Calculated properties

[optB88-vdW//r2SCAN+rVV10] bare TiN(100) surface, tricarbonyl(trimethylenemethane)ruthenium adsorbed on a full inhibitor layer of benzaldehyde (bound by benzaldehyde → benzaldehyde*; 2.2 per nm²), 1.78 nm² cell (remark: not checked against measurements): molecular E_ads, negative for exothermic adsorption = -0.60 eV
[HSE06-D3(BJ)//r2SCAN+rVV10] a-HfO2 with 6.7 F/nm², MoCl5 adsorbed on a full inhibitor layer of (dimethylamino)trimethylsilane (bound by SiMe3(NMe2) + F* → C2H6N* + SiC3H9F; 2.5 per nm²), less one molecule per cell,, 1.19 nm² cell (remark: not checked against measurements; one patch of a glass that a learned potential made; the slab has a lower form): molecular E_ads, negative for exothermic adsorption = -1.97 eV